Compound	Space group	System	Theory	Remark	Isotropic hyperfine coupling constant of ¹⁷⁷Hf [MHz]	Axial part (A∥ − A$_{iso}$)/2 of the ¹⁷⁷Hf hyperfine tensor [MHz]
monoclinic HfO$_2$	No. 14	C-for-O substitution, charge +3, spin 1/2, on the O site with 3 Hf at a mean 2.08 Å, about C1 symmetry, nucleus: Hf with 7 O at 2.07 to 2.20 Å, 2.91 Å from the atom with the most spin	PBEsol on HSE06 geometries	the isotropic part lacks core polarization	16.4	2.04